First-principles data

r2SCAN+U run on LiFeP2O7 [P21], (12-1)-oriented surface (remark: may be polar) finished: surface formation energy = 0.95 J/m²
r2SCAN+rVV10 run on As2TeSeS [P21/c], (010) surface finished: ionization energy = 5.48 eV
r2SCAN+rVV10 run on SrB2O3(OH)2 [P31m] finished: heat of formation = -2.23 eV/atom
r²SCAN run on YFe2Ge2 [I4/mmm] finished: maximum atomic magnetic moment μ_max = 2.77 μB, saturation magnetisation μ_0M_s = 0.74 T, spin polarization ratio at the Fermi energy (absolute value) = 4 %, magnetic energy difference ΔE = E_other − EFM (lowest-energy other order) = 33 meV per magnetic atom
r²SCAN run on Ba2Sr2MnFeTaWO12 [Cc] finished: energy gain of noncollinear order over the lowest collinear state = 0.0 meV per magnetic atom, non-collinear energy gain ΔE at fixed cell and atomic positions = 0.0 meV per magnetic atom, stabilisation energy of non-coplanar magnetic order with respect to the lowest-energy planar or collinear order = 0.0 meV per magnetic atom, E(trial's own order) − E(lowest order found, collinear or not) = 0.0 meV per magnetic atom, resultant moment per magnetic site with spin orientations relaxed = 0.00 μB, magnetization allowing for noncollinear spins = 0.00 T
r²SCAN run on Ca4SiO2 [C2/m] finished: density ρ = 2.74 g/cm3, energy relative to competing phases = 44 meV per atom, cohesive energy (E_coh) = 4.72 eV/atom
r²SCAN run on Ag3InGeO5 [P2/c] finished: heat of formation = -1.05 eV/atom
r2SCAN+rVV10 run on Y2PtGeRu2O12 [P312] finished: heat of formation = -1.98 eV/atom
r2SCAN+rVV10 run on Nb3InBi [P4/nmm] finished: heat of formation = -0.06 eV/atom
r²SCAN run on TiMoN3 [C2/m] finished: density ρ = 6.06 g/cm3, cohesive energy (E_coh) = 5.98 eV/atom
r²SCAN run on Si5O(PO4)6 [R-3] finished: density ρ = 2.79 g/cm3, energy relative to competing phases = -10 meV per atom, cohesive energy (E_coh) = 5.79 eV/atom
r²SCAN run on MnFePd2 [P4/mmm] finished: maximum atomic magnetic moment μ_max = 4.07 μB, saturation magnetisation μ_0M_s = 0.00 T, spin polarization ratio at the Fermi energy (absolute value) = 0.00 %, magnetic energy difference ΔE = E_other − EFM (lowest-energy other order) = -71 meV per magnetic atom
r2SCAN+rVV10 run on Cu2HgRuSe4 [P21] finished: heat of formation = -0.27 eV/atom
HSE06 with spin-orbit coupling run on LiTl2CuSiTe4 [Ima2] finished: computed electronic band gap = 0.65 eV
GGA-PBEsol run on Y3Fe4Ni2Ge6 [I4/mmm] finished: maximum atomic magnetic moment μ_max = 1.03 μB, saturation magnetisation μ_0M_s = 0.00 T, spin polarization ratio at the Fermi energy (absolute value) = 0.00 %, magnetic energy difference ΔE = E_other − EFM (lowest-energy other order) = -6 meV per magnetic atom
r²SCAN run on Y2Mn4GaGe3 [Amm2] finished: maximum atomic magnetic moment μ_max = 3.54 μB, saturation magnetisation μ_0M_s = 0.00 T, spin polarization ratio at the Fermi energy (absolute value) = 0.00 %, magnetic energy difference ΔE = E_other − EFM (lowest-energy other order) = -68 meV per magnetic atom